## ScPtGa (Pnma)
TASK results
remark: not checked against measurements
product of bulk resistivity and electron mean free path for current along a, with constant mean free path: 9.90 ×10⁻¹⁶ Ω m²
b-axis ρ₀λ figure of merit in the constant-mean-free-path approximation: 14.1 ×10⁻¹⁶ Ω m²
c-axis ρ₀λ figure of merit in the constant-mean-free-path approximation: 22.6 ×10⁻¹⁶ Ω m²
directionally averaged resistivity–mean free path product, constant-λ approximation: 13.9 ×10⁻¹⁶ Ω m²

## LuCu2 (Imma)
HSE06 results
remark: not checked against measurements
product of bulk resistivity and electron mean free path for current along a, with constant mean free path: 8.02 ×10⁻¹⁶ Ω m²
b-axis ρ₀λ figure of merit in the constant-mean-free-path approximation: 14.2 ×10⁻¹⁶ Ω m²
c-axis ρ₀λ figure of merit in the constant-mean-free-path approximation: 14.8 ×10⁻¹⁶ Ω m²
directionally averaged resistivity–mean free path product, constant-λ approximation: 11.4 ×10⁻¹⁶ Ω m²

## TaS3 (C2/m), r2SCAN structure, axes b < c < a
PBEsol results
remark: without dispersion, so weakly bound layers or chains may lie too far apart
resistivity-mean free path product ρλ in the constant-λ approximation (from the orientationally averaged conductivity): 68.9 ×10⁻¹⁶ Ω m²